Within DFT-PBE, CaCdSn2 (space group P4/mmm, no. 123) (ε_biax = +2.4% in the (001) plane) is found to have a density of states within about 0.2 eV of the Fermi level of 0.424 states/eV per atom, an energy relative to the unstrained cell of 5.922 meV/atom and a mean in-plane stress, positive in tension of 1.712 GPa.
Within LAK, TiTa2AlC2 (space group P3m1, no. 156) is found to have a theoretical band gap of 0.00 eV.
CdSnSi2O7 (space group C2, no. 5) was studied in r2SCAN+rVV10, where its electron effective mass equals 0.37 electron masses.
Within DFT-PBE, MoSTe (space group F-43m, no. 216) (remark: without LO-TO splitting) is found to have a highest zone-center phonon of 418 cm⁻¹.
GeS (germanium(II) sulfide) (space group R3m, no. 160) (uniaxially strained by +1% along [0001]) was studied in DFT-PBEsol (remark: doubtful), where its lattice constant c equals 9.567 Å and its longest distance from Ge to its first shell of neighbours equals 2.845 Å.
Within TPSS, CdZn3O4 (space group Amm2, no. 38) (remark: doubtful: it includes the strain energy of another functional's geometry) is found to have a formation energy of -1.27 eV per atom.
Within MACE-MPA-0 (machine-learned potential), GeZrO4 (space group P21/c, no. 14) is found to have a lowest optical phonon at the zone centre (negative if imaginary) of 61.60 cm⁻¹.
Within PBE+D3(BJ), Hf3ZrS3Se5 (space group P3m1) is found to have a theoretical smallest direct gap of 1.097 eV.
RuCoIr2Si8 (space group P2/m, no. 10) (uniaxially strained by +1.5% along [010]) was studied in DFT-PBE, where its volume equals 14.8 Å³ per atom.
Within PET-MAD-S 1.6 (machine-learned potential), Ti4C3N (space group Pm-3m, no. 221) is found to have a volume of 10.1 Å³ per atom.
HfSnO4 (space group R-3m, no. 166) (P = 2.5 GPa) was studied in HSE06@PBE, where its theoretical band gap equals 3.92 eV.
Ga2CO (space group P3m1, no. 156) (uniaxially strained by -0.5% along [11-20]) was studied in PET-OMat-S (machine-learned potential), where its energy relative to the unstrained cell equals 0.171 meV/atom and its uniaxial stress, positive in tension equals -0.986 GPa.
Within DFT-PBE, PtNi6 (space group R-3m, no. 166) (alternating spin-up and spin-down (11-20) planes) is found to have a largest spin moment on one atom of 0.213 μB and an energy relative to the ferromagnetic start of 61.28 meV per Ni atom.
PtSi (platinum monosilicide) (space group P63mc, no. 186) was studied in DFT-PBE, where its density equals 9.480 g/cm³, its mean distance to the nearest neighbour equals 2.344 Å, its lattice constant a equals 3.593 Å, its lattice constant c equals 6.993 Å and its shortest distance from Pt to another atom equals 2.344 Å. Experimentally, PtSi (MnP type, Pnma) has a density of 12.4 g/cm³.
Within DFT-PBEsol, K4SnS4 (space group P-43m) is found to have an electron effective mass of 0.41 electron masses.
Cd5S3Se2 (space group R3m, no. 160) was studied in HSEsol, where its theoretical band gap equals 1.58 eV.